First-principles data

At the ωB97M-V/SMD//B3LYP-D4 with no outer waters level, aqueous [Pd(C2HO4)(H2O)3]⁺ (square planar, singlet, ligand bound by 1 carboxyl O, protonated at carboxyl O; ligand, in any protonation state: oxalate) shows a WBI(Pd–O_carboxyl) of 0.39, a smallest Pd–O(water) Wiberg bond index (WBI) of 0.30 and a max. WBI(Pd–OH2) of 0.35. According to PBE0-D3(BJ)/SMD//B3LYP-D4, the silicon nitride wet-etch step in which H2O cleaves the Si-N bond of the model cluster Si(NH2)3-NH2 in aqueous solution (1 additional explicit water molecule(s), neat water, associative pathway) (remark: this method missed its lab check; ωB97M-V's Si-N barriers are far below those from measured etch rates) has a ΔG‡(25 °C, largest rise from reactants or any earlier minimum) of 83.7 kJ/mol and a base-10 logarithm of the per-bond Eyring rate (s⁻¹) in neat water at 25 °C of -1.9. According to r²SCAN, a chromium interstitial defect in trigonal YOF (remark: may be far off, from a poor partition) has a Bader charge of the Cr atom in charge state +5 of 2.06 e, a Bader charge of the Cr atom in charge state +4 of 1.94 e, a Bader charge of the Cr atom in charge state +3 of 1.69 e, a Bader charge of the Cr atom in charge state +2 of 1.46 e, a Bader charge of the Cr atom in charge state +1 of 0.99 e and a Bader charge of the Cr atom in charge state 0 of 0.71 e. According to ωB97X-D3(BJ), the association complex formed by TaH2Br3 and BH3 in the gas phase before they exchange ligands to yield TaH3Br2 and BH2Br (calculated as a singlet) has a boron–bromine distance for the bond that the reaction forms of 3.64 Å and a B-Br MBO (bond formed on reaction) of 0.00. According to HSE, H interstitial in amorphous In-W-Zn-O (In:W:Zn = 3:1:2) (mean over 3 sites with 2 In around the hydroxyl's O, Fermi level at the conduction band minimum, against ½H2) (remark: a learned potential made the glass; not checked against measurements; single trapped electrons weren't searched, and may be lower in hybrids) has a formation energy at charge +1 of -0.26 eV. According to r2SCAN+rVV10, Ta(NtBu)(NEt2)3 adsorbed on chlorinated monoclinic HfO2(-111), with 2.3 terminal Cl and 6.9 bridging Cl per nm² (coverage 0.57 per nm², intact) has a total Bader charge summed over the adsorbate atoms, net of nuclear charge of 0.02 e and a shift in the local vacuum level above the surface upon adsorption of -0.21 eV. According to HSE06 ΔSCF, an O atom (bonded to 1 S at 1.67 Å and 2 Al at 1.93 to 1.99 Å; bonded to the added S; 0.1 Å into the amorphous InGa3Zn2O8 from the interface) at an O vacancy with added S (charge +2; 1.4 Å into the amorphous InGa3Zn2O8 from the interface) in a stack of amorphous InGa3Zn2O8 capped with amorphous Al2O3 (remark: atoms' shifts narrowly missed their lab check; one small model of the interface; includes a wider rearrangement of the stack; an unsure alignment; atoms move off their sites) has an O 1s binding energy shift with respect to the same atom without the defect of 2.72 eV. According to HSE, an O vacancy with 2 N in place of 2 O beside it near the interface of amorphous SiO2 on amorphous InGaZnO4 (6.4 Å into the amorphous InGaZnO4 from interface 1) (remark: one site in one model; a nearby site is lower; a lower state of another sort isn't counted; a lower structure may be missing; the defect moves or rebonds away from this site; an unsure charge correction; not checked against measurements) has a passivation energy relative to N2 and O2 molecular reservoirs (negative = exothermic), EF at midgap of amorphous InGaZnO4 of 3.22 eV. At the r²SCAN level, substitutional technetium on the indium site in zincblende InP (F-43m) (M_tot = 2 μ_B at q = +2, M_tot = 1 μ_B at q = +1) (remark: one charge would lose its carrier to a band; this method missed its lab check) shows a transition level ε(+2/+1) measured from the VBM of -0.03 eV and a transition level ε(+2/+1) measured down from the CBM of 1.06 eV. At the RPBE//r2SCAN+rVV10 level, the reaction Ni* + 2 F* + SiI4(g) → Ni vacancy + NiFI(g) + SiFI3(g) at a top Ni atom (originally bonded to 5 F) on NiF2 (110) surface (1.20 nm² supercell) (remark: r2SCAN+rVV10 missed its lab check on which materials etch) shows an overall ΔE per removed atom of 1.41 eV. At the RPBE ΔSCF on r2SCAN+rVV10 geometries level, an N atom (bonded to H and 2 C, and to Ru of the surface) of intact adsorbed HNEtMe on bare Ru(0001) slab (adsorbed at an areal density of 0.99/nm²) (remark: its lab check passed, but had no case like this) shows a BE(N 1s) relative to the Fermi edge with single-line experimental calibration of 399.74 eV. According to LAK ΔSCF on r2SCAN geometries, an In atom (with a share of the trapped electrons; neighbours O at 2.11, 2.12 and 2.17 Å; nearest metal In at 2.90 Å; 3.02 Å from the defect) at interstitial H (charge -1; as a hydroxyl; nearest metals Ga at 2.4 Å, In at 2.5 Å, In at 2.8 Å, In at 3.0 Å and In at 3.6 Å) in amorphous In-Ga-Zn oxide (In:Ga:Zn = 3:2:1) (remark: not checked against measurements; a learned potential made the glass; it may ionize in a larger cell; metals trap two of the electrons, and in HSE06 such forms are almost never as stable as charge +1; without the cell's charged background, about 0.2 eV higher per unit of positive charge) has an EB(In 3d) − ⟨EB(In 3d, defect-free film)⟩ of -0.86 eV.